Within PBEsol, CrB-type SrSi is found to have a rise of the phonon-limited resistivity with temperature at 300 K of 0.38 % per K.
LuCo4B4 (P42/n) was studied in a learned potential, Reuss's bound at 300 K, on a structure that the potential relaxed and DFT didn't, where its Reuss bulk modulus at 300 K by a learned potential equals 211 GPa.
Within r2SCAN+rVV10, RbLuI3 (P63/mmc, hexagonal) is found to have a volume of 40 Å³ per atom.
Within r2SCAN, La2CI (R-3m, rhombohedral) is found to have a formation energy of -0.9 eV per atom.
Within r2SCAN, BaIn2 (Imma, orthorhombic) is found to have a share of sunlight that a flat surface absorbs of 42 %, a plasmonic quality −ε1/ε2 at 633 nm of 0.00, a reflectance at 633 nm of 59 %, a transmittance of daylight through a film 10 nm thick of 16 % and a contrast of the reflectance between polarisations at 633 nm of 2 points.
Within r2SCAN+D4, Al2(CN2)I4 (C2/m, monoclinic) is found to have a formation energy of -0.6 eV per atom.
Within r2SCAN+rVV10, HfZrSiCl2 (P3m1, trigonal) is found to have a formation energy of -1.4 eV per atom.
Within r2SCAN, ScMgZr2 (P3m1, trigonal) is found to have a net magnetic moment of 0.0 μB per atom.
Within r2SCAN, RhZnAl (I4mm, tetragonal) is found to have a net magnetic moment of 0.1 μB per atom.
WReAl (P4/nmm, tetragonal) was studied in r2SCAN, where its computed band gap equals 0.0 eV.
Within r2SCAN, RaThN2 (P63/mmc, hexagonal) is found to have a bulk modulus of 111 GPa.
Rb3Lu2(PO4)3 (C2/c) was studied in r2SCAN, where its static dielectric constant equals 9.